When the reaction Ru(CH2CHCHCH2)(CO)3(g) + 11/2 O2(g) → Ru(s) + 4 CO2(g) + 3 CO(g) + 3 H2O(g) is calculated with optB88-vdW//rev-vdW-DF2 (remark: this method missed its lab check, putting depositions too far uphill), the E_elec(products) − E_elec(reactants) is -20.77 eV, the reaction Gibbs energy at 200 °C with all gaseous species at partial pressures of 1 bar is -23.01 eV, the reaction Gibbs energy at 300 °C with all gaseous species at partial pressures of 1 bar is -23.48 eV and the reaction Gibbs energy at 400 °C with all gaseous species at partial pressures of 1 bar is -23.94 eV.
We ran r2SCAN+rVV10//rev-vdW-DF2 on the reaction MoO2(acac)2(g) + 6 SiH(CH3)3(g) → Mo(s) + 6 Si(CH3)3(OH)(g) + 5/2 CHCCCH(g) + 9/2 H2(g) (acac: acetylacetonate) (remark: this method missed its lab check, putting depositions too far uphill) and found that its E_elec(products) − E_elec(reactants) is 7.17 eV, its reaction Gibbs energy at 200 °C with all gaseous species at partial pressures of 1 bar is 1.86 eV, its reaction Gibbs energy at 300 °C with all gaseous species at partial pressures of 1 bar is 0.91 eV and its reaction Gibbs energy at 400 °C with all gaseous species at partial pressures of 1 bar is -0.07 eV.
When the reaction Rh(CH2CHCH2)(CO)2(g) + 1/2 CH3OH(g) → Rh(s) + CH3CHCH2(g) + 1/2 HCHO(g) + 2 CO(g) is calculated with rev-vdW-DF2 (remark: this method missed its lab check, putting depositions too far uphill), the E_elec(products) − E_elec(reactants) is 1.24 eV, the reaction Gibbs energy at 200 °C with all gaseous species at partial pressures of 1 bar is -0.25 eV, the reaction Gibbs energy at 300 °C with all gaseous species at partial pressures of 1 bar is -0.53 eV and the reaction Gibbs energy at 400 °C with all gaseous species at partial pressures of 1 bar is -0.81 eV.
We ran RPBE//rev-vdW-DF2 on the reaction Ir(acac)(CO)2(g) + 9/2 CH3OH(g) → Ir(s) + 4 CH3CHO(g) + 7/2 HCHO(g) + H2O(g) (acac: acetylacetonate) (remark: this method missed its lab check, putting depositions too far uphill) and found that its E_elec(products) − E_elec(reactants) is 2.94 eV, its reaction Gibbs energy at 200 °C with all gaseous species at partial pressures of 1 bar is 0.09 eV, its reaction Gibbs energy at 300 °C with all gaseous species at partial pressures of 1 bar is -0.38 eV and its reaction Gibbs energy at 400 °C with all gaseous species at partial pressures of 1 bar is -0.86 eV.